{"compound": "an N dangling bond (backed by three Ga) with S in place of the N near the interface of HfO2 on GaN(0001)", "system": "1.2 Å into the GaN from interface 2, the N face, (000-1), of GaN against HfO2", "method": "hybrid DFT (HSE06)", "remark": "one site in one model", "spin-only total magnetic moment of the supercell, charge state 0 [μ_B]": 0.00, "shortest bond distance from the S atom, to a neighbouring Ga, charge state 0 [Å]": 2.261, "IAO atomic charge of S for the defect in charge state 0 [e]": -0.24}
{"compound": "defect complex of N_O and H near the interface of amorphous Al2O3 on amorphous InGaZn4O7", "system": "in the amorphous InGaZn4O7, 2.2 Å away from interface 1", "method": "hybrid DFT (HSE06)", "remark": "one site in one model; the passivant doesn't stay bonded at the defect", "spin-only total magnetic moment of the supercell, charge state +4 [μ_B]": 2, "largest Hirshfeld-projected spin on any one atom, an N atom, charge state +4 [μ_B]": 1.02}
{"compound": "N on Si's site with added H near the interface of nitrided SiO2 on Si(001)", "system": "d_int = 2.6 Å (in Si, from interface #1)", "method": "hybrid DFT (HSE06)", "remark": "one site in one model", "spin-only total magnetic moment of the supercell, charge state -1 [μ_B]": 1, "largest Hirshfeld-projected spin on any one atom, an Si atom, charge state -1 [μ_B]": 0.37}
{"compound": "tantalum atom replacing sulfur in a free-standing 2H-WS2 monolayer", "method": "hybrid DFT (HSE06)", "remark": "such sites, shapes and spins missed their lab check", "net magnetic moment from spin at q = +1 [μ_B]": 0.0, "nearest-neighbour Ta–W distance in charge state +1 [Å]": 2.56, "net atomic charge of Ta from Bader analysis, charge state +1 [e]": 1.04, "net magnetic moment from spin at q = 0 [μ_B]": 1, "nearest-neighbour Ta–W distance in charge state 0 [Å]": 2.61, "net atomic charge of Ta from Bader analysis, charge state 0 [e]": 0.94}
{"compound": "interstitial C near the nitrided SiO2/4H-SiC(11-20) interface", "system": "bonded to 1 C + 2 Si at q = +2 and to 4 Si at q = -2, 4H-SiC, 0.9 Å from interface 2", "method": "hybrid DFT (HSE06)", "remark": "one site in one model; the defect moves or rebonds away from this site", "spin-only total magnetic moment of the supercell, charge state 0 [μ_B]": 0.00, "shortest bond distance from the C atom, to a neighbouring Si, charge state 0 [Å]": 1.865, "IAO atomic charge of C for the defect in charge state 0 [e]": -1.06}
{"compound": "H-decorated V_Ga near the Al2SiO5/GaN(0001) interface", "system": "Ga-face GaN(0001)/Al2SiO5, interface no. 1, 3.5 Å on the GaN side", "method": "hybrid DFT (HSE06)", "remark": "one site in one model", "spin-only total magnetic moment of the supercell, charge state 0 [μ_B]": 2, "shortest bond distance from the H atom, to a neighbouring N, charge state 0 [Å]": 1.025, "IAO atomic charge of H for the defect in charge state 0 [e]": 0.31, "largest Hirshfeld-projected spin on any one atom, an N atom, charge state 0 [μ_B]": 0.74}
{"compound": "Ga on As's site near the interface of Al2O3 on As-terminated GaAs(001)", "system": "9.4 Å into the GaAs from interface 2, the lower As-terminated (001) face of GaAs against Al2O3, at a site bonded to 4 Ga", "method": "hybrid DFT (HSE06)", "remark": "one site in one model", "spin-only total magnetic moment of the supercell, charge state -2 [μ_B]": 0.00, "distance from the Ga atom to its nearest bonded neighbour, Ga, charge state -2 [Å]": 2.374, "IAO atomic charge of Ga for the defect in charge state -2 [e]": -0.39}
{"compound": "interstitial O near the interface of amorphous Al2O3 on monolayer MoS2", "system": "0.2 Å into the monolayer MoS2 from interface 1, bonded to 1 S at charge 0, bonded to 1 Al + 1 S at charge -2", "method": "HSE06+D3(BJ)", "remark": "one site in one model", "spin-only total magnetic moment of the supercell, charge state -1 [μ_B]": 1, "shortest bond distance from the O atom, to a neighbouring S, charge state -1 [Å]": 1.506, "IAO atomic charge of O for the defect in charge state -1 [e]": -0.81, "largest Hirshfeld-projected spin on any one atom, an Mo atom, charge state -1 [μ_B]": 0.39}
{"compound": "N vacancy decorated with 2 H atoms in the interfacial region of Si3N4 on the polar faces of Al0.25Ga0.75N", "system": "1.4 Å into Al0.25Ga0.75N from its metal-face (0001) plane, which forms interface 1 with Si3N4", "method": "hybrid DFT (HSE06)", "remark": "one site in one model; the passivant doesn't stay bonded at the defect; its depth differs with its charge", "spin-only total magnetic moment of the supercell, charge state +3 [μ_B]": 0.00}
{"compound": "H interstitial near the HfO2–Ge(001) interface", "system": "3.8 Å into the amorphous HfO2 from interface 1, the upper (001) face of Ge against HfO2, bonded to 1 O at charge +1, bonded to 3 Hf at charge -1", "method": "hybrid DFT (HSE06)", "remark": "one site in one model; its rebonding leaves an atom further out short of a bond", "spin-only total magnetic moment of the supercell, charge state -1 [μ_B]": 0.00, "shortest bond distance from the H atom, to a neighbouring Hf, charge state -1 [Å]": 2.129, "IAO atomic charge of H for the defect in charge state -1 [e]": -0.32}
{"compound": "interstitial Si near the interface of HfO2/SiO2 on Si(001)", "system": "1.7 Å into the amorphous SiO2 from interface 2, the first interface of SiO2 with HfO2, bonded to 2 O at charge +2, bonded to 3 O + 1 Si at charge 0", "method": "hybrid DFT (HSE06)", "remark": "one site in one model", "spin-only total magnetic moment of the supercell, charge state +2 [μ_B]": 0.00, "shortest bond distance from the Si atom, to a neighbouring O, charge state +2 [Å]": 1.691, "IAO atomic charge of Si for the defect in charge state +2 [e]": 0.94}
{"compound": "interstitial H inside the layer in free-standing monolayer 1T-ZrSe2", "method": "hybrid DFT (HSE06)", "remark": "the same atoms are lower as another defect; a carrier spreads over the cell; such sites, shapes and spins missed their lab check", "net magnetic moment from spin at q = 0 [μ_B]": 1, "nearest-neighbour H–Zr distance in charge state 0 [Å]": 2.07, "net atomic charge of H from Bader analysis, charge state 0 [e]": -0.49}
{"compound": "O vacancy with added NH near the interface of SiO2 on relaxed Si0.25Ge0.75(001)", "system": "in the amorphous SiO2, 0.0 Å away from interface 1", "method": "hybrid DFT (HSE06)", "remark": "one site in one model", "spin-only total magnetic moment of the supercell, charge state 0 [μ_B]": 0.00}
{"compound": "O vacancy near the o-HfO2(100)/a-SiO2 interface", "system": "5.8 Å into orthorhombic HfO2 from interface 1, site bonded to 3 Hf", "method": "hybrid DFT (HSE06)", "remark": "one site in one model", "spin-only total magnetic moment of the supercell, charge state 0 [μ_B]": 0.00, "shortest Hf-Hf distance across the vacancy in charge state 0 [Å]": 3.40}
{"compound": "O vacancy near the o-Hf0.5Zr0.5O2(100)/a-Al2O3 interface", "system": "at a depth of 0.1 Å in amorphous Al2O3 from interface 2, with 2 Al, 1 Hf and 1 Zr nearest neighbors", "method": "hybrid DFT (HSE06)", "remark": "one site in one model", "spin-only total magnetic moment of the supercell, charge state +1 [μ_B]": 1, "shortest Al-Hf distance across the vacancy in charge state +1 [Å]": 3.05, "largest Hirshfeld-projected spin on any one atom, an Zr atom, charge state +1 [μ_B]": 0.24}
{"compound": "single P-for-Se substitution in a freestanding 2H-WSe2 monolayer strained in plane to εxx = εyy = +4%", "method": "hybrid DFT (HSE06)", "remark": "such sites, shapes and spins missed their lab check", "net magnetic moment from spin at q = +1 [μ_B]": 0.0, "nearest-neighbour P–W distance in charge state +1 [Å]": 2.36, "net atomic charge of P from Bader analysis, charge state +1 [e]": -0.57, "net magnetic moment from spin at q = 0 [μ_B]": 1, "nearest-neighbour P–W distance in charge state 0 [Å]": 2.40, "net atomic charge of P from Bader analysis, charge state 0 [e]": -0.59}
{"compound": "C on N's site with added H near the interface of Al2O3 on GaN(0001)", "system": "1.5 Å into the GaN from interface 1, the Ga face, (0001), of GaN against Al2O3", "method": "hybrid DFT (HSE06)", "remark": "one site in one model; its depth differs with its charge", "spin-only total magnetic moment of the supercell, charge state +1 [μ_B]": 1, "largest Hirshfeld-projected spin on any one atom, an C atom, charge state +1 [μ_B]": 0.43}
{"compound": "normal Si-Si bond with an extra H atom near the interface of SiO2 on the (001) face of relaxed Si0.5Ge0.5", "system": "depth in Si0.5Ge0.5 = 0.7 Å, relative to interface 2", "method": "hybrid DFT (HSE06)", "remark": "one site in one model", "spin-only total magnetic moment of the supercell, charge state +1 [μ_B]": 0.00, "shortest bond distance from the H atom, to a neighbouring Si, charge state +1 [Å]": 1.649, "IAO atomic charge of H for the defect in charge state +1 [e]": -0.18}
{"compound": "one N atom on free-standing monolayer h-BN with a six-atom hole (one ring) whose 6 rim atoms each carry one H", "system": "where it lands", "method": "rev-vdW-DF2 on r2SCAN+rVV10 geometries", "net magnetic moment [μ_B]": 1}
{"compound": "silicon ad-atom on a free-standing MoSi2N4 sheet one layer thick", "method": "hybrid DFT (HSE06)", "remark": "such sites, shapes and spins missed their lab check", "net magnetic moment from spin at q = +1 [μ_B]": 1, "net magnetic moment from spin at q = 0 [μ_B]": 2, "net magnetic moment from spin at q = -1 [μ_B]": 1}
{"compound": "near-interfacial V_O in an amorphous La2O3/HfO2 bilayer, both layers amorphous", "system": "at a depth of 3.5 Å in amorphous La2O3 from interface 1, 4-fold coordinated by La", "method": "hybrid DFT (HSE06)", "remark": "one site in one model", "spin-only total magnetic moment of the supercell, charge state 0 [μ_B]": 0.00, "shortest La-La distance across the vacancy in charge state 0 [Å]": 3.70, "largest Hirshfeld-projected spin on any one atom, an La atom, charge state 0 [μ_B]": 0.20}
{"compound": "near-interface In vacancy at Al2O3 on cation-terminated In0.5Ga0.5As(001)", "system": "9.3 Å into the In0.5Ga0.5As from interface 2, the lower cation-terminated (001) face of In0.5Ga0.5As against Al2O3, at a site bonded to 4 As", "method": "hybrid DFT (HSE06)", "remark": "one site in one model", "spin-only total magnetic moment of the supercell, charge state -2 [μ_B]": 1, "shortest As-As distance across the vacancy in charge state -2 [Å]": 3.54, "largest Hirshfeld-projected spin on any one atom, an As atom, charge state -2 [μ_B]": 0.50}
{"compound": "a Ga vacancy near the interface of SiO2 on GaN(1-100)", "system": "1.5 Å into the GaN from interface 2, at a site bonded to 4 N", "method": "hybrid DFT (HSE06)", "remark": "one site in one model; the defect moves or rebonds away from this site", "spin-only total magnetic moment of the supercell, charge state +3 [μ_B]": 0.00, "shortest N-N distance across the vacancy in charge state +3 [Å]": 1.11}
{"compound": "near-interface H_i at the GaAs(110)/HfO2 interface", "system": "0.2 Å into the GaAs from interface 2, the lower (110) face of GaAs against HfO2, bonded to 1 O at charge +1, bonded to 2 Hf at charge -1", "method": "hybrid DFT (HSE06)", "remark": "one site in one model; its depth differs with its charge", "spin-only total magnetic moment of the supercell, charge state -1 [μ_B]": 0.00, "shortest bond distance from the H atom, to a neighbouring Hf, charge state -1 [Å]": 2.020, "IAO atomic charge of H for the defect in charge state -1 [e]": -0.29}
{"compound": "H interstitial near the GeO2–Ge(001) interface", "system": "0.3 Å inside a-GeO2 from interface 1, coordinated by 1 O (q = +1) or 1 Ge (q = -1)", "method": "hybrid DFT (HSE06)", "remark": "one site in one model; the H stays a proton, with its electrons on the stack's own atoms", "spin-only total magnetic moment of the supercell, charge state 0 [μ_B]": 1, "shortest bond distance from the H atom, to a neighbouring O, charge state 0 [Å]": 0.974, "IAO atomic charge of H for the defect in charge state 0 [e]": 0.38, "largest Hirshfeld-projected spin on any one atom, an Ge atom, charge state 0 [μ_B]": 0.32}
{"compound": "substitutional indium (In_Si) near the interface in an amorphous SiO2-on-InGaZnO4 stack, both layers amorphous", "system": "at a depth of 2.1 Å in amorphous SiO2 from interface 2, 4-fold coordinated by O", "method": "hybrid DFT (HSE06)", "remark": "one site in one model", "spin-only total magnetic moment of the supercell, charge state 0 [μ_B]": 1, "shortest bond distance from the In atom, to a neighbouring O, charge state 0 [Å]": 1.970, "IAO atomic charge of In for the defect in charge state 0 [e]": 1.34, "largest Hirshfeld-projected spin on any one atom, an O atom, charge state 0 [μ_B]": 0.56}
{"compound": "Ti on the Si site near the interface of SiO2 on Si3N4", "system": "1.1 Å from interface 2 in a-SiO2, coordinated by 1 N and 3 O", "method": "hybrid DFT (HSE06)", "remark": "one site in one model", "spin-only total magnetic moment of the supercell, charge state -1 [μ_B]": 1, "shortest bond distance from the Ti atom, to a neighbouring O, charge state -1 [Å]": 1.894, "IAO atomic charge of Ti for the defect in charge state -1 [e]": 1.37, "largest Hirshfeld-projected spin on any one atom, an Ti atom, charge state -1 [μ_B]": 0.89}
{"compound": "H interstitial near the Al2O3–Si(001) interface", "system": "0.2 Å into the amorphous Al2O3 from interface 1, the upper (001) face of Si against Al2O3, bonded to 1 O at charge +1, bonded to 1 Si at charge -1", "method": "hybrid DFT (HSE06)", "remark": "one site in one model; its depth differs with its charge", "spin-only total magnetic moment of the supercell, charge state +1 [μ_B]": 0.00, "shortest bond distance from the H atom, to a neighbouring O, charge state +1 [Å]": 0.959, "IAO atomic charge of H for the defect in charge state +1 [e]": 0.41}
{"compound": "an In vacancy near the interface of pseudomorphic In0.5Ga0.5As on InP(001)", "system": "6.7 Å into the InP from interface 1, at a site bonded to 4 P", "method": "hybrid DFT (HSE06)", "remark": "one site in one model; the defect moves or rebonds away from this site", "spin-only total magnetic moment of the supercell, charge state +1 [μ_B]": 0.00, "shortest P-P distance across the vacancy in charge state +1 [Å]": 2.25}
{"compound": "V_Ga near the interface of SiO2 on the polar faces of Al0.25Ga0.75N", "system": "distance into Al0.25Ga0.75N from interface 1 of 5.8 Å, interface 1 being the metal-polar (0001) face of Al0.25Ga0.75N against SiO2, neighbours 4 N", "method": "hybrid DFT (HSE06)", "remark": "one site in one model", "spin-only total magnetic moment of the supercell, charge state -3 [μ_B]": 0.00, "shortest N-N distance across the vacancy in charge state -3 [Å]": 3.53}
{"compound": "interstitial hydrogen near the interface of SiO2 with Si0.75Ge0.25(001) pseudomorphically strained to Si", "system": "d = 0.6 Å from interface 1 into a-SiO2, bonding: 1 Si (q = +1), 1 Si (q = -1)", "method": "hybrid DFT (HSE06)", "remark": "one site in one model; its rebonding leaves an atom further out short of a bond", "spin-only total magnetic moment of the supercell, charge state 0 [μ_B]": 1, "shortest bond distance from the H atom, to a neighbouring Si, charge state 0 [Å]": 1.478, "IAO atomic charge of H for the defect in charge state 0 [e]": -0.15, "largest Hirshfeld-projected spin on any one atom, an Si atom, charge state 0 [μ_B]": 0.48}
{"compound": "near-interfacial V_O in an amorphous Y2O3/SiO2 bilayer, both layers amorphous", "system": "at a depth of 4.3 Å in amorphous SiO2 from interface 1, 2-fold coordinated by Si", "method": "hybrid DFT (HSE06)", "remark": "one site in one model", "spin-only total magnetic moment of the supercell, charge state 0 [μ_B]": 0.00, "shortest Si-Si distance across the vacancy in charge state 0 [Å]": 2.39}